Task: estimate the HSE06 result for the (Ca_Hf + N_O) complex in monoclinic HfO2 [P21/c] (charge +1, spin 1, on the O site with 3 Hf at a mean 2.08 Å, about C1 symmetry, nucleus: Hf with 7 O at 2.03 to 2.36 Å, 3.13 Å from the atom with the most spin).
Answer: N↑ − N↓ in the atom's Voronoi cell 0.014 electrons, integrated s spin density inside the atomic PAW sphere 0.001 electrons, spin-up minus spin-down p occupation in the atom's PAW sphere 0.002 electrons and atomic d spin population ρd (PAW sphere) 0.009 electrons

Task: estimate the PBEsol on HSE06 geometries result for the (F_O + Mg_Hf) complex in ZrHfO4 [Pc] (polar orthorhombic phase, Hf and Zr in alternate (001) planes, charge 0, spin 1/2, on the O site with 1 Hf and 2 Zr at a mean 2.11 Å, about C1 symmetry, nucleus: F with 2 Zr at 2.11 to 2.25 Å and 1 Mg at 2.28 Å, part of the defect, 3.03 Å from the atom with the most spin) (remark: this charge is never the stable one).
Answer: N↑ − N↓ in the atom's Voronoi cell 0.001 electrons